GGA-PBE predicts that a neutral Vac_Zn center in ordered Mg0.25Zn0.75O (No. 221) (32-atom supercell, referenced to the pure elements) has an E_form of 3.6 eV.
PET-OMat-S (machine-learned potential) gives a neutral Al vacancy in zinc-blende AlP (F-43m) (54-atom cell, P-rich) an E_form of 3.9 eV.